First-principles data

## α-quartz SiO2 (P3221), Zr on Si's site next to Zr on Si's site, charge +1, spin 1/2, about C1 symmetry
r2SCAN on HSE06 geometries results
integrated spin density summed over all O sites: 1.03 electrons
integrated spin density summed over all Si sites: 0.00 electrons
integrated spin density summed over all Zr sites: -0.03 electrons

## interstitial F in a non-crystalline In-Ga-Zn mixed oxide (In:Ga:Zn = 1:3:2 by moles of metal), avg. over sites
DD-PBE0 + transition-state theory with r2SCAN prefactors results
remark: a learned potential made the glass; not checked against measurements; a lower hop is often missed; one hop doesn't show how mobile it is
log10 of the F jump frequency per second via the lowest-barrier path, q = -1, at 100 °C: -2.7
log10 of the F jump frequency per second via the lowest-barrier path, q = -1, at 250 °C: 1.8
log10 of the F jump frequency per second via the lowest-barrier path, q = -1, at 400 °C: 4.3

## gas-phase ligand exchange Pt(MeCp)(CH3)3 + Al(C2H5)3 → Pt(C2H5)(MeCp)(CH3)2 + Al(C2H5)2(CH3)
r2SCAN-D4//ωB97X-D3(BJ) results
remark: not checked against measurements; a lower saddle may exist
enthalpy of the singlet transition state for step 2 of 2 relative to the separated reactants at 298 K: 49.6 kJ mol⁻¹

## SOCl2 on H-terminated Si(111), all top-layer Si dangling bonds capped by H, non-dissociative adsorption, θ = 0.87 nm⁻²
HSE06-D3//r2SCAN+rVV10 results
remark: not checked against measurements; at best metastable, as a reacted form is lower in r2SCAN+rVV10
adsorption energy (negative if bound): -0.41 eV

## amorphous In-Ga oxide (In:Ga = 2:1), O atom (bonded to 1 In and 2 Ga; 3.04 Å from the defect) at an O vacancy holding one H (charge +1; as H on metal; the missing O was bonded to 2 In and 1 Ga; nearest metals Ga at 2.0 Å, In at 2.1 Å, In at 2.2 Å, In at 3.4 Å and In at 3.6 Å)
DFT (r2SCAN) results
remark: such values missed their lab check; a learned potential made the glass; includes a lasting rearrangement of the glass
C_Q (e²qQ/h) of ¹⁷O: 6.11 MHz
quadrupolar asymmetry parameter ηQ: 0.54

## amorphous In-Ga-Zn oxide (In:Ga:Zn = 5:1:3), Zn atom (bonded to 5 O; 2.96 Å from the defect) at interstitial H (charge +1; as a hydroxyl; nearest metals Ga at 2.3 Å, In at 2.5 Å, Ga at 2.8 Å, In at 2.9 Å and Zn at 3.0 Å)
DFT (r2SCAN) results
remark: such values missed their lab check; a learned potential made the glass; includes a lasting rearrangement of the glass
⁶⁷Zn quadrupole coupling constant (C_Q): -22.1 MHz
quadrupolar asymmetry parameter ηQ: 0.69

## InGaZnO4 (P2/m), Mn on Ga's site, Ga and Zn ordered in rows, charge -1, spin 5/2, about Cs symmetry, nucleus: In with 6 O at 2.17 to 2.23 Å, 3.66 Å from the atom with the most spin
DD-PBE0 on HSE06 geometries results
remark: the isotropic part lacks core polarization
isotropic part of the ¹¹⁵In hyperfine interaction: 8.06 MHz
anisotropic ¹¹⁵In hyperfine interaction constant b (A∥ = a + 2b): 0.44 MHz

## ZrC (Fm-3m), interstitial O, O takes a site of C and pushes that atom out, under 1 bar each of H2O and H2, if no compound forms
r2SCAN+rVV10 on rescaled r2SCAN geometries results
remark: not checked against measurements
common logarithm of the equilibrium O-to-host atom ratio in solid solution at 100 °C: -13.2
common logarithm of the equilibrium O-to-host atom ratio in solid solution at 400 °C: -7.6
common logarithm of the equilibrium O-to-host atom ratio in solid solution at 800 °C: -4.9

## gaseous Sb(NH2), name: amidoantimony
binary-encounter-Bethe (BEB) theory on G0W0 levels//ωB97X-D3(BJ) results
remark: not checked against measurements; a ground state's spin is unsure
electron collisional ionisation rate coefficient in a Maxwellian plasma with kT_e = 2 eV: 8e-16 m³/s
electron collisional ionisation rate coefficient in a Maxwellian plasma with kT_e = 3 eV: 4.4e-15 m³/s
electron collisional ionisation rate coefficient in a Maxwellian plasma with kT_e = 5 eV: 2e-14 m³/s
electron collisional ionisation rate coefficient in a Maxwellian plasma with kT_e = 10 eV: 7.7e-14 m³/s

## interstitial Hf in amorphous W64B20N16, geometry-optimized from the largest cavities, site average
DFT (r2SCAN) results
remark: a learned potential made the glass
net Bader charge on Hf in the relaxed resting position: 1.84 e
V_Bader(Hf) at the energy minimum: 11.8 Å3
magnetic moment on Hf at its relaxed site: 0 μ_B
separation of the hafnium atom from its closest neighbor in the relaxed state: 2.10 angstrom

## ordered Hf0.5Zr0.5O2 (Pc), F-H pair (F_O–H_i), on the O sublattice with 1 Hf and 2 Zr neighbours, average bond length 2.11 Å, total magnetization 1 μB for q = +1 and 0 μB for q = 0, in a metastable structure at q = 0
DFT (r2SCAN) results
remark: one charge is never the lowest (negative U); from an extrapolated curve; such values missed their lab check
Franck–Condon relaxation energy in charge state 0 after a vertical transition from charge state +1: 1.10 eV
Huang–Rhys factor in charge state 0, starting from the geometry of charge state +1: 38

## cubic trimolybdenum silicide (Pm-3n), vacancy-mediated migration of Sn, substitutional on the Mo site, paired with V_Mo
optB86b-vdW on r2SCAN geometries results
remark: not checked against measurements; an upper bound; activation energies built on it missed their lab check
diffusion barrier along [010]: 3.35 eV
upper bound on the 3D migration barrier: 3.58 eV
highest transition-state energy among the impurity hops, referenced to the ground-state impurity–vacancy complex: 1.87 eV